Simulation summary

Calculations on P42/nmc Hf0.25Zr0.75O2 containing 6.25% uncompensated V_O per O site (fully relaxed, single Zr24Hf8O60 SQS) with HSE06 on r2SCAN+rVV10 geometries (remark: the same calculation in r2SCAN+rVV10 missed its lab check) yield a ΔE vs. Pca2_1 of 27.3 meV per formula unit.
Calculations on Ti vacancy in TiSi2 [Fddd] (with a the shortest axis and c the longest) with r2SCAN + dilute-defect thermodynamics (remark: this method missed its lab check on diffusion in compounds) yield an Arrhenius formation energy at 300 °C at exact stoichiometry of 2.61 eV, an effective defect formation energy E_f,eff from the local Arrhenius slope of concentration at 300 °C, off-stoichiometric with 0.2 at.% excess Si of 0.47 eV and an effective defect formation energy E_f,eff from the local Arrhenius slope of concentration at 300 °C, off-stoichiometric with 0.2 at.% excess Ti of 4.17 eV.
Calculations on gaseous WOCl2 (name: dichlorooxotungsten) with ωB97X-D3(BJ) (remark: a ground state's spin is unsure) yield a zero point energy (ZPE) of 0.143 eV.
With transition-state theory on ωB97M-V//PBE0-D3(BJ), we obtain for the gas-phase reaction Ni(dmap)2 + HF → NiF(dmap) + Hdmap (dmap: 1-dimethylamino-2-propoxo) (remark: not checked against measurements; the saddle lies below the separated products; unsure, as CCSD(T) disagrees; a ground state's spin is unsure; spin-contaminated; the reactants first form a complex; the products need a change of spin; the barrier from the reactants' complex may be much higher) a common logarithm of the pseudo-unimolecular rate constant in s⁻¹ at 200 °C with the co-reactant at 100 Pa of 6.1, a common logarithm of the pseudo-unimolecular rate constant in s⁻¹ at 300 °C with the co-reactant at 100 Pa of 5.6 and a common logarithm of the pseudo-unimolecular rate constant in s⁻¹ at 400 °C with the co-reactant at 100 Pa of 5.2.
Calculations on the reaction Mo(C6H6)* → Mo(cyclo[CCHCHCHCHCH])* + H* on Mo/N-terminated β-Mo2N(001) with optB88-vdW//rev-vdW-DF2 (remark: the same calculation in rev-vdW-DF2 missed its lab check) yield a forward activation barrier from the adsorbed reactant of 0.82 eV.
With HSE06 hybrid DFT, we obtain for B replacing Zn in ZnInGaO4 [R3m] (modeled as ordered, charge state q = +1) (remark: its small supercell probably lowers the symmetry) a B–O distance to the 2 nearest O neighbors of 1.54 Å, a B–O stretching force constant for the 2 nearest O neighbors of 3.6 eV/Å², an interatomic distance r(B–O) to the 3rd through 4th closest O atoms of 1.56 Å, a k_stretch(B–O) for the 3rd–4th nearest O of 2.2 eV/Å², a d(B–O) for the 5th nearest O atom of 2.81 Å and a B–O stretching force constant for the 5th nearest O atom of -0.7 eV/Å².
With optB88-vdW//rev-vdW-DF2, we obtain for AlH2(EtCp) adsorbed on Al/Ir-terminated IrAl(110) (remark: the same calculation in rev-vdW-DF2 missed its lab check; a bond is so stretched that an adsorbate may be little more than its pieces; a pose with a barely broken bond is lower; some starts fell apart, so it may be short-lived) an E_ads (negative if bound) of -3.24 eV and an E_form (ref. Al(s), CH4(g), H2(g)) of 4.30 eV.
With r2SCAN ΔSCF on r2SCAN+rVV10 geometries, we obtain for an O atom (in C4H11O3Si; bonded to C and Si) of the adsorbed product of the step O-Si(OEt)3* + H2O → O-Si(OH)(OEt)2* + EtOH (earlier: Si(OEt)4 binds at O-H and loses OEt as EtOH) on amorphous SiO2 with 4.1 OH per nm² (coverage 0.69 per nm²) (remark: its lab check passed, but had no case like this; one small patch, and a learned potential made the glass; the surface is metastable, as it has a lower form; the product may have lower forms) an O 1s core ionization energy (relative to the vacuum level of the surface with no adsorbate, calibrated using one experimental peak) of 537.80 eV, an O 1s CLS relative to the substrate component of -0.41 eV, an O 1s CLS in the initial-state approximation, relative to the substrate peak of -0.65 eV and a ΔBE_final(O 1s) vs. substrate peak of 0.24 eV.
Calculations on Sc replacing Sn in rutile SnO2 with HSE06 hybrid DFT (remark: a lower state may be missing; the carriers may be the host's own; a charge may not be stable; a further charge may be stable; not checked against measurements) yield a highest stable charge state of 1 e.
Calculations on LaPd2In [P63/mmc] (r2SCAN-optimized geometry) with LAK + Boltzmann transport with a constant mean free path (remark: not checked against measurements) yield a transverse ordinary magnetoresistance Δρ/ρ_0 (three-axis mean, B × mean free path = 100 T·nm) of 2.4 %, a transverse ordinary magnetoresistance Δρ/ρ_0 (three-axis mean, B × mean free path = 1000 T·nm) of 43 %, an ordinary (orbital) longitudinal magnetoresistance averaged over three axes at a field–mean-free-path product of 100 T nm of 1.4 % and an ordinary (orbital) longitudinal magnetoresistance averaged over three axes at a field–mean-free-path product of 1000 T nm of 17 %.
With binary-encounter-Bethe (BEB) theory on Hartree-Fock orbitals with an ωB97M-V threshold, we obtain for gaseous ZrBr (name: zirconium monobromide) (remark: not checked against measurements; Hartree-Fock's electronic state may differ from DFT's; a ground state's spin is unsure) a Maxwellian-averaged ionization rate coefficient at an electron temperature of 2 eV of 1.6e-15 m³/s, a Maxwellian-averaged ionization rate coefficient at an electron temperature of 3 eV of 7.6e-15 m³/s, a Maxwellian-averaged ionization rate coefficient at an electron temperature of 5 eV of 3.1e-14 m³/s and a Maxwellian-averaged ionization rate coefficient at an electron temperature of 10 eV of 1.1e-13 m³/s.
With PBEsol at r2SCAN's lattice, we obtain for the In–O complex (In_Si–O_i) in c-Si (charge state +1, Cs symmetry) (remark: the structure may be metastable in r2SCAN) a ⟨d(O–Si)⟩ (defect O, 2 neighbors, 64-site cell, 1 k-point) of 1.668 Å.
Calculations on (0001) cleavage with B occupying interstitial sites on the fracture plane in Ru [P63/mmc] (Γ_B = 3.95 nm⁻² (1 per 4 primitive 2D cells), cell charge q = 0, cleaved between atomic planes spaced by 2.13 Å) with r2SCAN+rVV10 on r2SCAN geometries (remark: not checked against measurements) yield a change in relaxed work of separation per B atom (bulk-to-surface segregation energy, negative if embrittling) of -1.18 eV, a change in relaxed work of separation ΔW_sep/W_sep,0 relative to the pure crystal of -11.5 % and a relaxed cleavage energy (sum over both faces) of 5.78 J/m2.
With transition-state theory on r2SCAN+rVV10, we obtain for H2 adsorbed on a full inhibitor layer of bis(dimethylamino)dimethylsilane (bound by SiMe2(NMe2)2 + H* → SiC4H12N* + C2H7N; 3.1 per nm²) on amorphous Ta2O5 with 4.7 OH/nm² (surface cell area 1.27 nm²) (remark: this method missed its lab check on layers' densities and losses; one patch of a glass that a learned potential made; the slab has a lower form) a log10 of the prefactor of molecular desorption in s⁻¹ at 250 °C of 11.3, a 150 °C rate constant for desorption as the intact molecule, as log10(k/s⁻¹) of 12.0, a 250 °C rate constant for desorption as the intact molecule, as log10(k/s⁻¹) of 11.9, a 350 °C rate constant for desorption as the intact molecule, as log10(k/s⁻¹) of 11.8 and a 450 °C rate constant for desorption as the intact molecule, as log10(k/s⁻¹) of 11.7.
With rev-vdW-DF2, we obtain for the reaction BH* → B* + H* on Mo(110) precovered with 10.7 F per nm² (1.12 nm² cell) (remark: not checked against measurements; the layer rearranges into a higher form than its reference, and a lower one may exist; the layer has a lower arrangement that the search missed) a ΔE_rxn (species adsorbed separately) of 0.17 eV.
With LAK with a full core hole on r2SCAN geometries, we obtain for an O atom (neighbours In at 2.06 Å (which has 4 O), Ga at 2.14 Å (5 O), In at 2.19 Å (5 O), Zn at 2.28 Å (5 O); 2.59 Å from the defect) at an O vacancy (charge +2; the missing O was bonded to 3 In and 1 Ga; nearest metals In at 2.2 Å, In at 2.4 Å, Ga at 2.6 Å, In at 2.8 Å and In at 3.8 Å) in amorphous In-Ga-Zn-O (In:Ga:Zn = 4:1:1) (remark: such values missed their lab check; a learned potential made the glass) an O K-edge absorption onset shift relative to the same atom without the defect of -1.53 eV and a change in oxygen K-edge X-ray absorption centroid energy from that of the same atom without the defect of -0.35 eV.
Calculations on an S atom (bonded to H and C, and to Ta of the surface) of intact adsorbed EtSH on clean (100) facet of the cubic polymorph of TaN (distorted structure) (coverage 0.65 × 10¹⁴ cm⁻²) with RPBE ΔSCF on r2SCAN+rVV10 geometries (remark: not checked against measurements; the thin slab distorts; the surface is metastable, as it has a lower form; the slab is probably too thin, so it may be 0.4 eV off) yield a core-level S 2p3/2 binding-energy shift (relative to S bonded to H and C in gaseous EtSH, after adding the adsorbate-free surface's work function) of -1.79 eV.
With PBE0-D3(BJ), we obtain for gaseous ZrPh(NMe2)3 a μ of 1.94 D, an energy of the highest-lying occupied molecular orbital of -6.08 eV, a calculated HOMO–LUMO gap of 5.54 eV, a vibrational zero-point energy of 875.8 kJ/mol, a S°_298 of 642 J/(mol K) and a harmonic IR peak position of the most intense band of 2973 cm-1.
Calculations on a free-standing (10-10) film of 2 cation layers cut from wurtzite (P63mc) AlN (bare) with one-shot HSE06 on r2SCAN+rVV10 orbitals and geometries (remark: not checked against measurements; it may have no barrier to the lower form; only metastable; the k-mesh can miss a band edge) yield an ionisation energy (mean of both faces) of 6.49 eV, an E_ea averaged over the two sides of 2.73 eV and a calculated energy gap (counting any surface states) of 3.8 eV.
With BEEF-vdW on rescaled rev-vdW-DF2 geometries, we obtain for a single As-for-Co substitution 0.9 Å under the mixed Co–Si termination of CoSi(100) (As shifts off the site during geometry optimization) (remark: the same calculation in rev-vdW-DF2 missed its lab check on pure metals; the clean slab may be magnetic) a substitution energy of As for Co (As referenced to gas-phase AsH3 minus 3/2 H2, Co to ferromagnetic bulk Co) of -0.26 eV.
Calculations on an O atom (bonded to 2 In and 1 Ga; 3.53 Å from the defect) at interstitial H (charge -1; as a hydroxyl; nearest metals Zn at 2.5 Å, In at 2.6 Å, In at 2.6 Å, In at 3.0 Å and In at 3.3 Å) in amorphous In-Ga-Zn-O (In:Ga:Zn = 10:1:1) with LAK on r2SCAN geometries (remark: such values missed their lab check; a learned potential made the glass; it may ionize in a larger cell; metals trap two of the electrons, and in HSE06 such forms are almost never as stable as charge +1) yield a ¹⁷O quadrupole coupling constant (C_Q) of 4.27 MHz.
With r2SCAN meta-GGA, we obtain for a Si dangling bond (backed by two N and one O) near the interface of SiO2 on Si3N4 (0.7 Å into the amorphous Si3N4 from interface 2, total charge 0, reaction: Si-H → bare Si + H on a nearby anion) (remark: one path at one site in one model; more than one step, with one saddle converged; not checked against measurements) an energy barrier from the initial state to the transition state of 2.34 eV and a reverse reaction barrier of 1.68 eV.
Calculations on gaseous (CH3)2CHNC(N(CH3)2)NC(CH3)2 with ωB97M-V//ωB97X-D3(BJ) (remark: not checked against measurements; the ion is at best metastable) yield an AEA of -0.36 eV.
With ωB97M-V/SMD//B3LYP-D4 with 12 explicit outer waters plus a DLPNO-CCSD(T) correction found without them, we obtain for the aqueous equilibrium [AsCl(OH)2] ⇌ [AsOCl(OH)]⁻ + H⁺ (remark: the same calculation in ωB97M-V/SMD missed its lab check; the method's mean absolute error on like measurements is 1.9 log units) a pKa value at 25 °C of 6.2.
With rev-vdW-DF2, we obtain for the reaction SiClF3* → SiClF2* + F* on Si-terminated IrSi(011) (axes b < a < c) (remark: not checked against measurements) a ΔE_rxn (species adsorbed separately) of -1.44 eV.
Calculations on the Si(OSiH3)3-GeH3 + H2O2 reaction in water (Si–Ge bond oxidation, cluster model of SiGe under native oxide) (3 extra explicit H2O, [etchant] = 1 M, multistep oxidation pathway) with ωB97M-V/SMD//B3LYP-D4 (remark: this method missed its lab check; the change with temperature is unreliable; ωB97M-V's barriers for Ge and SiGe are far above those from measured etch rates) yield a ΔG‡ at 80 °C (maximum rise in G from the reactants or any prior minimum) of 119.1 kJ/mol and a decadic logarithm of the Eyring–Polanyi rate per bond in s⁻¹ at 80 °C with etchant at 1 mol dm⁻³ of -4.8.
With rev-vdW-DF2, we obtain for an adlayer of Al(CH3) on Pt(111) (1.29 nm² cell) (remark: not checked against measurements) an average formation energy per adsorbate at a coverage of 0.8 nm⁻², relative to bulk Al and gas-phase CH4 and H2 of -2.00 eV, an average formation energy per adsorbate at a coverage of 3.1 nm⁻², relative to bulk Al and gas-phase CH4 and H2 of -1.93 eV, an average formation energy per adsorbate at a coverage of 4.7 nm⁻², relative to bulk Al and gas-phase CH4 and H2 of -1.90 eV, an average formation energy per adsorbate at a coverage of 6.2 nm⁻², relative to bulk Al and gas-phase CH4 and H2 of -1.84 eV, an average formation energy per adsorbate at a coverage of 7.8 nm⁻², relative to bulk Al and gas-phase CH4 and H2 of -1.69 eV and an average formation energy per adsorbate at a coverage of 8.6 nm⁻², relative to bulk Al and gas-phase CH4 and H2 of -1.58 eV.
Calculations on interstitial Rh in Rh2Si [Pnma] with r2SCAN + transition-state theory with r2SCAN vibrations (remark: this method missed its lab check on diffusion in compounds) yield a log₁₀ of the defect's own diffusivity parallel to c (cm²/s, not multiplied by defect concentration) at 300 °C of -5.8.
With r2SCAN meta-GGA, we obtain for an In atom (bonded to 5 O; 3.38 Å from the defect) at interstitial H (charge +1; as a hydroxyl; nearest metals Zn at 2.4 Å, In at 2.5 Å, Ga at 2.5 Å, Ga at 2.5 Å and Zn at 2.6 Å) in amorphous In-Ga-Zn-O (In:Ga:Zn = 2:1:2) (remark: not checked against measurements; a learned potential made the glass; without the cell's charged background, about 0.2 eV higher per unit of positive charge; with the core hole its sign may differ) an In 1s BE shift (initial state only) vs. mean In BE of the defect-free film of 0.14 eV and an initial-state ΔBE(In 1s) vs. the same atom without the defect of 0.05 eV.
With PBEsol on r2SCAN geometries, we obtain for vacancy-mediated Ru diffusion in Zr [P63/mmc] (replacing zirconium, with a zirconium-site vacancy as its partner) (remark: the same calculation in r2SCAN missed its lab check on differences between solutes) an activation energy for diffusion including vacancy formation, thermal equilibrium vacancies of 2.83 eV and an extrinsic diffusion activation energy (fixed vacancy concentration) of 0.65 eV.
Calculations on splitting of chemisorbed CH3C(CH3)CH3 into adsorbed CH3C(CH2)CH3 and a hydrogen adatom on Al-terminated RuAl(100) with r2SCAN+rVV10//rev-vdW-DF2 (remark: the same calculation in rev-vdW-DF2 missed its lab check) yield a forward activation barrier from the adsorbed reactant of 1.53 eV.
Calculations on the dissociation of adsorbed Al(CH3)BrCl into adsorbed AlBrCl and CH3 on the Al-terminated Al3Ti(110) surface with harmonic transition-state theory on RPBE//rev-vdW-DF2 yield a 200 °C forward rate constant, log10(k/s⁻¹) of 8.3, a 300 °C forward rate constant, log10(k/s⁻¹) of 9.0, a 400 °C forward rate constant, log10(k/s⁻¹) of 9.5, a log10 of the backward rate constant in site⁻¹ s⁻¹ at 300 °C and unit coverages of 10.5 and a log10 of the reactive sticking probability at 300 °C of -0.5.